Computed values

PBEsol run on Sc-substituted wurtzite AlN (41.7% cation-site substitution), (0001) film at 0% biaxial strain, one quasi-random Al28Sc20N48 cell (remark: the same calculation in r2SCAN+rVV10 missed its lab check; functionals disagree widely) finished: electromechanical coupling kt² = 34.2 %
ωB97M-V/SMD//B3LYP-D4 with no outer waters run on [TaCl5(H2O)] species in an aqueous medium, octahedral, singlet finished: HOMO energy = -10.783 eV, LUMO energy (may be a diffuse state) = -1.578 eV, continuum solvation energy = -58.5 kJ/mol, dipole moment = 7.29 D
r2SCAN run on wurtzite AlN in P63mc, interstitial C, net spin 0 μB at charge +4 and 1 μB at charge +3 (remark: one charge is never the lowest (negative U); the same atoms are lower as another defect; an unsure charge correction; such values missed their lab check) finished: emission width at 0 K (electron capture at charge +4) = 0.61 eV
r²SCAN on HSE06 geometries run on InGaZnO4 in P2/m, interstitial Ga, Ga and Zn ordered in rows, charge +2, spin 1/2, about Cs symmetry (remark: this charge is never the stable one) finished: net spin on all the Ga atoms = 0.17 electrons, net spin on all the In atoms = 0.21 electrons, net spin on all the O atoms = 0.59 electrons, net spin on all the Zn atoms = 0.03 electrons
transition-state theory on rev-vdW-DF2//r²SCAN+rVV10 run on amorphous WO3 with an OH density of 4.1 nm⁻², as a model of native W oxide, reaction aniline → NHPh* + H* (by N-H scission), 1.46 nm² cell, gas at 10 Pa (remark: this method missed its lab check on sticking probabilities; one patch of a glass that a learned potential made; with estimated vibrations) finished: log10 of the rate constant of the reaction from the adsorbed state in s⁻¹ (250 °C) = -3.0
r²SCAN+rVV10 run on B-substituted wurtzite Al0.75Sc0.25N (8.33% cation-site substitution), (0001) film at -1% biaxial strain, one quasi-random Al32Sc12B4N48 cell, lowest unconstrained path found for polarization reversal in 48 formula units (remark: not checked against measurements) finished: switching barrier = 60.7 meV per formula unit
r²SCAN ΔSCF on r²SCAN+rVV10 geometries run on Ru(0001), with a quarter layer of O in hcp hollows (2×2), C atom (bonded to 3 H and C; one of 3 alike) of intact adsorbed tBuNH2, coverage 0.99 per nm² (remark: not checked against measurements) finished: initial-state part of the C 1s shift (relative to C bonded to 3 H and C in gaseous tBuNH2, after adding the adsorbate-free surface's work function) = 1.19 eV
r2SCAN run on Hf0.25Zr0.75O2 in the tetragonal P42/nmc structure with Ba replacing 6.25% of the cations, charge-balanced by vacancies on 3.12% of the O sites, stress-free, one quasi-random Zr23Hf7Ba2O62 cell (remark: not checked against measurements; the tetragonal cell is distorted, and is tetragonal only on average) finished: shortest edge of the pseudocubic cell = 5.125 Å, middle edge of the pseudocubic cell = 5.190 Å, longest edge of the pseudocubic cell = 5.193 Å
r²SCAN with semicore states run on amorphous In-Ga-Zn oxide (In:Ga:Zn = 3:1:2), O atom (bonded to 1 In, 1 Ga and 2 Zn at 1.90 to 2.48 Å), defect-free, quenched sample 5 (remark: such values missed their lab check; a learned potential made the glass) finished: quadrupole coupling C_Q of ¹⁷O = 3.38 MHz
r2SCAN run on antipolar Pbca phase of ZrO2, clamped to the polar phase's (111) plane at 0% biaxial strain, in its own lowest orientation (remark: not checked against measurements) finished: shortest edge of the pseudocubic cell = 5.055 Å, middle edge of the pseudocubic cell = 5.099 Å, longest edge of the pseudocubic cell = 5.276 Å
rev-vdW-DF2//r²SCAN+rVV10 run on Rh(111) with 1.0 F per nm² on its terrace, etch step *Rh + *F → RhF(g) (the Rh is an adatom, and takes F from the terrace), 0.99 nm² cell (remark: not checked against measurements; its electronic state is in doubt; r2SCAN+rVV10's magnetism here may be an artefact; the open-shell product is less sure) finished: reaction energy (to the separated products) = 3.82 eV, desorption energy of the gaseous product = 3.97 eV, desorption energy of the gaseous product (from its lowest adsorbed form found) = 4.46 eV
r²SCAN+rVV10 run on bare W(110), bis(cyclopentadienyl)ruthenium adsorbed, 1.13 nm² cell (remark: crowded by its periodic images; the adsorbed molecule has a nearly broken bond) finished: shortest distance from the molecule's Ru to the surface's W = 2.32 Å, shortest distance from the molecule's C to the surface's W = 2.19 Å, elongation of the molecule's most stretched Ru-C bond on adsorption = 83 %, net Bader charge of the adsorbed molecule = -2.45 e